First-principles data

WC predicts that the (10-10) face of hexagonal SrAu2In (#194) (8.3 Å thick layer) has a near-Fermi-level density of states (DOS, window half-width ≈ 0.2 eV) of 0.621 states/eV per atom.
HSE06 predicts that the (110) face of tetragonal Ta2Ru3IrAl2 (#99) (6.5 Å thick layer) has a near-Fermi-level density of states (DOS, window half-width ≈ 0.2 eV) of 0.416 states/eV per atom.
r²SCAN gives the (100) face of tetragonal Mg4PtCu (#97) (9.6 Å thick layer) a near-Fermi-level density of states (DOS, window half-width ≈ 0.2 eV) of 0.414 states/eV per atom.
rev-vdW-DF2 predicts that the (10-10) surface of Sc6AgTe2 (P-62m) (13.5 Å film) has a near-Fermi-level density of states (DOS, window half-width ≈ 0.2 eV) of 1.345 states/eV per atom.